DFT-r2SCAN gives Al₆Ga₆Nd₄Pd (Im3̄m, No. 229) a shear modulus of 62 GPa and a Young's modulus of 148 GPa.
r2SCAN+rVV10 predicts that Sc₂Se₄Sn (Pnma, No. 62) has a shear modulus of 30 GPa and a Young's modulus of 75 GPa.
DFT-r2SCAN gives Co₄CuNb₃Si₅Ti₂ (I4̄m2, No. 119) a shear modulus of 109 GPa and a Young's modulus of 275 GPa.
r2SCAN+rVV10 predicts that ErInPd₂ (Fm3̄m, No. 225) has a shear modulus of 41 GPa and a Young's modulus of 111 GPa.
r2SCAN+rVV10 predicts that AgAlS₂ (P3m1, No. 156) has a shear modulus of 33.3 GPa and a Young's modulus of 88.6 GPa.
DFT-r2SCAN predicts that Ac₃La₈Po₁₂Tl (P3̄m1, No. 164) has a shear modulus of 18 GPa and a Young's modulus of 49 GPa.
r2SCAN+U predicts that ZnFeO2 (P-4m2) has a shear modulus of 27 GPa and a Young's modulus of 76 GPa.
r2SCAN+rVV10 gives AsEr₃SSe (Imm2, No. 44) a shear modulus of 57 GPa and a Young's modulus of 143 GPa.
r2SCAN+U gives monoclinic Bi₄O₁₂Ti₃ a shear modulus of 55 GPa and a Young's modulus of 136 GPa.
DFT-r2SCAN gives La3TaV2O12 (C2/c) a shear modulus of 34 GPa and a Young's modulus of 94 GPa.
r2SCAN+rVV10 predicts that O₂RbSc (P6₃/mmc, No. 194) has a shear modulus of 65 GPa and a Young's modulus of 164 GPa.
r2SCAN+rVV10 predicts that Ga₄P₄SZn (R3m, No. 160) has a shear modulus of 52 GPa and a Young's modulus of 131 GPa.